Calculated properties

- SrNa2S2 in P-3m1: PET-OMAD-S (machine-learned potential) C44 25.52 GPa, Poisson's ratio ν_H in the Hill approximation 0.255, polycrystalline longitudinal sound velocity 4.975 km s⁻¹, transverse elastic wave velocity in the polycrystal 2.852 km s⁻¹, elastic Debye temperature θ_D 326.2 K
- Pd3InSn2Sb6 in R-3: MACE-MPA-0 (machine-learned potential) C44 17.01 GPa, Poisson's ratio ν_H in the Hill approximation 0.382, polycrystalline longitudinal sound velocity 3.383 km s⁻¹, transverse elastic wave velocity in the polycrystal 1.479 km s⁻¹, elastic Debye temperature θ_D 169.5 K
- Gd2MnIr4As3 in P-4m2: MACE-MPA-0 (machine-learned potential) C44 44.93 GPa, Poisson's ratio ν_H in the Hill approximation 0.371, polycrystalline longitudinal sound velocity 4.062 km s⁻¹, transverse elastic wave velocity in the polycrystal 1.837 km s⁻¹, elastic Debye temperature θ_D 235.5 K
- Ni2InCuSn4 in P-3m1, on the lattice of Ni2PdCuSn4: SevenNet-l3i5 (machine-learned potential) C44 37.60 GPa, Poisson's ratio ν_H in the Hill approximation 0.412, polycrystalline longitudinal sound velocity 4.146 km s⁻¹, transverse elastic wave velocity in the polycrystal 1.602 km s⁻¹, elastic Debye temperature θ_D 204.0 K
- InScBi in P4/nmm: MACE-MPA-0 (machine-learned potential) C44 15.59 GPa, Poisson's ratio ν_H in the Hill approximation 0.309, polycrystalline longitudinal sound velocity 2.827 km s⁻¹, transverse elastic wave velocity in the polycrystal 1.486 km s⁻¹, elastic Debye temperature θ_D 163.6 K
- manganese telluride in I4/m, on the lattice of NiTe: r2SCAN meta-GGA C44 47.06 GPa, largest local magnetic moment (spin contribution) 3.640 μB; vs observed: unstrained MnTe (NiAs type, P63/mmc): ordered moment 5 μB (for Mn)
- ordered InP0.8Sb0.2 in R3m: PET-OMat-S (machine-learned potential) C44 23.46 GPa, Poisson's ratio ν_H in the Hill approximation 0.282, H_V (empirical estimate) 3.930 GPa, polycrystalline longitudinal sound velocity 4.217 km s⁻¹, transverse elastic wave velocity in the polycrystal 2.325 km s⁻¹, elastic Debye temperature θ_D 253.2 K
- TiAg2Al in Fm-3m, on the lattice of TiCu2Al: HISS C44 154.2 GPa, Poisson's ratio ν_H in the Hill approximation 0.396
- Cr5Cu in P4/mmm: SevenNet-l3i5 (machine-learned potential) C44 73.00 GPa, Poisson's ratio ν_H in the Hill approximation 0.370, polycrystalline longitudinal sound velocity 5.936 km s⁻¹, transverse elastic wave velocity in the polycrystal 2.696 km s⁻¹, elastic Debye temperature θ_D 397.4 K
- MgGaSbS in R3m: PET-OMat-S (machine-learned potential) C44 16.55 GPa, Poisson's ratio ν_H in the Hill approximation 0.296, polycrystalline longitudinal sound velocity 4.446 km s⁻¹, transverse elastic wave velocity in the polycrystal 2.394 km s⁻¹, elastic Debye temperature θ_D 265.6 K
- MgZn3C4N8 in R-3m: PET-MAD-S 1.6 (machine-learned potential) C44 19.44 GPa, Poisson's ratio ν_H in the Hill approximation 0.346
- bismuth antimonide in R3m: DFT (PBEsol) C44 24.47 GPa, Poisson's ratio ν_H in the Hill approximation 0.268, polycrystalline longitudinal sound velocity 2.919 km s⁻¹, transverse elastic wave velocity in the polycrystal 1.643 km s⁻¹, elastic Debye temperature θ_D 171.1 K
- MgMoN2 in R-3m, on the lattice of MgTiN2: SevenNet-0 (machine-learned potential) C44 101.6 GPa, Poisson's ratio ν_H in the Hill approximation 0.375, polycrystalline longitudinal sound velocity 7.987 km s⁻¹, transverse elastic wave velocity in the polycrystal 3.568 km s⁻¹, elastic Debye temperature θ_D 557.2 K
- Mg3PN3 in P63/mmc: r2SCAN meta-GGA C44 90.88 GPa, Poisson's ratio ν_H in the Hill approximation 0.289, polycrystalline longitudinal sound velocity 8.113 km s⁻¹, transverse elastic wave velocity in the polycrystal 4.419 km s⁻¹, elastic Debye temperature θ_D 625.2 K
- Zn2HgS2Te in I-4m2: Stillinger-Weber (force field) C44 35.12 GPa, Poisson's ratio ν_H in the Hill approximation 0.334, polycrystalline longitudinal sound velocity 4.546 km s⁻¹, transverse elastic wave velocity in the polycrystal 2.271 km s⁻¹, elastic Debye temperature θ_D 261.2 K
- antiperovskite Mn4N in Pm-3m: DFT (PBEsol) C44 142.1 GPa, largest local magnetic moment (spin contribution) 3.067 μB, Poisson's ratio ν_H in the Hill approximation 0.233, polycrystalline longitudinal sound velocity 7.668 km s⁻¹, transverse elastic wave velocity in the polycrystal 4.522 km s⁻¹, elastic Debye temperature θ_D 692.2 K; vs observed: ordered moment 3.8 μB (for Mn, 1a site)
- LaNiRhSn2 in P4/nmm: PET-OMat-S (machine-learned potential) C44 39.22 GPa, Poisson's ratio ν_H in the Hill approximation 0.338, polycrystalline longitudinal sound velocity 4.156 km s⁻¹, transverse elastic wave velocity in the polycrystal 2.057 km s⁻¹, elastic Debye temperature θ_D 248.3 K
- CBrN in R3m: SevenNet-0+D3(BJ) (machine-learned potential) C44 2.06 GPa, Poisson's ratio ν_H in the Hill approximation 0.306
- Ta4V6SnSi in P-3m1: PET-OMat-S (machine-learned potential) C44 77.59 GPa, Poisson's ratio ν_H in the Hill approximation 0.328, polycrystalline longitudinal sound velocity 5.118 km s⁻¹, transverse elastic wave velocity in the polycrystal 2.587 km s⁻¹, elastic Debye temperature θ_D 346.4 K
- Sr4PbSe5 in I4/mmm: SevenNet-l3i5 (machine-learned potential) C44 14.30 GPa, Poisson's ratio ν_H in the Hill approximation 0.285, polycrystalline longitudinal sound velocity 3.686 km s⁻¹, transverse elastic wave velocity in the polycrystal 2.019 km s⁻¹, elastic Debye temperature θ_D 213.2 K
- ZrNi2Si2 in I4/mmm: SevenNet-l3i5 (machine-learned potential) C44 62.07 GPa, Poisson's ratio ν_H in the Hill approximation 0.363, polycrystalline longitudinal sound velocity 6.345 km s⁻¹, transverse elastic wave velocity in the polycrystal 2.944 km s⁻¹, elastic Debye temperature θ_D 411.4 K
- BaMgO2 in P4/mmm: MACE-MPA-0 (machine-learned potential) C44 54.62 GPa, Poisson's ratio ν_H in the Hill approximation 0.255, polycrystalline longitudinal sound velocity 5.839 km s⁻¹, transverse elastic wave velocity in the polycrystal 3.347 km s⁻¹, elastic Debye temperature θ_D 428.2 K
- BaCu2FeS4 in I-42m: SevenNet-0 (machine-learned potential) C44 11.66 GPa, Poisson's ratio ν_H in the Hill approximation 0.379, polycrystalline longitudinal sound velocity 4.033 km s⁻¹, transverse elastic wave velocity in the polycrystal 1.778 km s⁻¹, elastic Debye temperature θ_D 215.8 K
- Ga4NP2Sb in P3m1: PET-OMat-S (machine-learned potential) C44 31.97 GPa, Poisson's ratio ν_H in the Hill approximation 0.303, H_V (empirical estimate) 4.608 GPa, polycrystalline longitudinal sound velocity 4.729 km s⁻¹, transverse elastic wave velocity in the polycrystal 2.514 km s⁻¹, elastic Debye temperature θ_D 305.6 K